Task: estimate the HSE result for a substitutional Re impurity at the Si site in alpha-quartz silica (charge +2, spin 1/2, about C2 symmetry, nucleus: O with 1 Si at 1.72 Å and 1 Re at 1.77 Å, 1.77 Å from the atom with the most spin, mean of 2 alike).
Answer: principal ¹⁷O hyperfine value (smallest in size) 8.54 MHz, principal ¹⁷O hyperfine value (middle in size) 12.2 MHz, principal ¹⁷O hyperfine value (largest in size) -30.7 MHz and core-polarization part of the isotropic ¹⁷O hyperfine coupling 7.61 MHz